r2SCAN run on TaW (Cmmm) finished: transverse speed of sound in a polycrystal = 1.976 km/s, elastic Debye temperature = 259.2 K
PW91 run on Ti2WC2Si (P63mc) (remark: doubtful: it includes the strain energy of another functional's geometry) finished: formation energy = -0.68 eV per atom
LDA run on tetragonal Sr2TiSnO6 (P4mm, no. 99), (001) in-plane biaxial strain of +2.25% finished: lattice constant a = 5.679 Å, lattice constant c = 3.910 Å, density = 5.764 g/cm³, mean distance to the nearest neighbour = 2.097 Å, shortest distance from Sn to its first shell of neighbours = 1.952 Å, longest distance from Sn to its first shell of neighbours = 2.055 Å
PBEsol run on MgGeSe3, sheet finished: density of states within about 0.2 eV of the Fermi level = 0.416 states/eV per atom
SevenNet-l3i5 (machine-learned potential) run on rhombohedral Na2Sb2O3S3 (R3, no. 146) (remark: without LO-TO splitting) finished: highest zone-center phonon frequency = 636 cm⁻¹
PBE+SOC run on fcc copper finished: density of states within about 0.2 eV of the Fermi level = 0.303 states/eV per atom, mean Fermi velocity = 10.91 10⁵ m/s
PBEsol run on CdNi3O4 (Pm-3m), +1% uniaxial strain along [111] finished: uniaxial stress, positive in tension = 0.935 GPa
HSE06 run on monoclinic PbSc2ZrO6 (P21/c, no. 14) finished: calculated band gap = 1.46 eV
PBE run on rhombohedral ScAlN2 (R-3m, no. 166), (0001) in-plane biaxial strain of +1% finished: calculated band gap = 0.49 eV
PBE+U run on monoclinic Ag2CrF5 (C2/c, no. 15) finished: lattice constant a = 11.12 Å, lattice constant b = 5.746 Å, lattice constant c = 7.808 Å, β of the conventional cell = 110.6 °
PBE0 run on chalcopyrite copper indium selenide finished: calculated band gap = 1.34 eV [experimental value: band gap = 0.99 eV (chalcopyrite)]
PBE run on orthorhombic La2YAl3O9 (Cmmm, no. 65), (001) in-plane biaxial strain of +3% finished: volume = 11.2 Å³ per atom
LDA run on rhombohedral Ti4VCN4 (R3m, no. 160) finished: volume = 9.1 Å³ per atom
BLYP+D3 run on CdHg3Se2Te2 (Pm) (remark: doubtful: it includes the strain energy of another functional's geometry) finished: formation energy = -0.25 eV per atom
PBE+U+D3 run on AgCu3OS (R3m) (remark: without LO-TO splitting) finished: highest zone-center phonon frequency = 579 cm⁻¹
PBE run on monoclinic ScAlSi2O7 (C2, no. 5) finished: formation energy = -2.94 eV per atom
MACE-MPA-0 (machine-learned potential) run on Ca3Au8 (Im-3m) (remark: without LO-TO splitting) finished: highest zone-center phonon frequency = 160 cm⁻¹
PBE run on Ba2TiSnO6 (Pmm2), -0.8% uniaxial strain along [001] (remark: doubtful) finished: hole mass (harmonic mean over directions) = 1.149 m_e
MACE-MPA-0+D3(BJ) (machine-learned potential) run on orthorhombic Al2SnO5 (Pnma, no. 62) finished: volume = 11.8 Å³ per atom
PBEsol run on rhombohedral La5ScO9 (R3, no. 146) (remark: doubtful) finished: hole mass (harmonic mean over directions) = 5.556 m_e
PET-OMat-S (machine-learned potential) run on tetragonal Cd2Ta3 (P4/mbm, no. 127) (remark: without LO-TO splitting) finished: highest zone-center phonon frequency = 258 cm⁻¹
PBE run on CdHgS2 (R3m), -1.2% biaxial strain in the (0001) plane finished: energy relative to the unstrained cell = 2.399 meV/atom, mean in-plane stress, positive in tension = -1.116 GPa
r2SCAN+rVV10 run on monoclinic MgZnO2 (C2/m, no. 12) finished: hole mass (harmonic mean over directions) = 1.087 m_e
PBE+D3(BJ) run on hexagonal TaTe2 (tantalum(IV) telluride) (P63/mmc, no. 194) finished: density of states within about 0.4 eV of the Fermi level = 0.581 states/eV per atom
PET-OMat-S (machine-learned potential) run on fcc platinum finished: shear modulus (Hill average) = 46.08 GPa, Young's modulus (Hill average) = 130.2 GPa, elastic constant C11 = 277.2 GPa, elastic constant C12 = 237.2 GPa, elastic constant C44 = 79.71 GPa [experimental value: shear modulus = 60.4 GPa (polycrystal), Young's modulus = 168 GPa (293 K), C11 = 347 GPa (cubic, single crystal, 298 K), C12 = 251 GPa (fcc), C44 = 76.5 GPa (fcc)]
rev-vdW-DF2 run on trigonal ScAlP2 (P3m1, no. 156), in the GaAlP2 lattice finished: mean electron effective mass = 0.71 electron masses
PET-OMat-S (machine-learned potential) run on orthorhombic TiNbSi4 (F222, no. 22) finished: volume = 14.5 Å³ per atom
MACE-MPA-0 (machine-learned potential) run on cubic K2PtBr6 (potassium bromoplatinate) (Fm-3m, no. 225), under 2 GPa finished: volume = 30.0 Å³ per atom
PBE+D3(BJ) run on trigonal Al4Se3S (P3m1, no. 156), (0001) in-plane biaxial strain of -0.5% finished: lattice constant a = 3.667 Å, lattice constant c = 16.15 Å, density = 3.328 g/cm³, mean distance to the nearest neighbour = 2.414 Å, shortest distance from Se to its first shell of neighbours = 2.436 Å, longest distance from Se to its first shell of neighbours = 2.437 Å
HSE06 run on In2PAs (P3m1) finished: calculated smallest direct gap = 0.430 eV
GLLB-SC run on trigonal GaAlPAs (P3m1, no. 156), (0001) in-plane biaxial strain of +1% finished: hole mass (harmonic mean over directions) = 0.247 m_e
PBEsol run on orthorhombic Ni2Ge (dinickel germanide) (Pnma, no. 62) finished: density of states within about 0.4 eV of the Fermi level = 0.491 states/eV per atom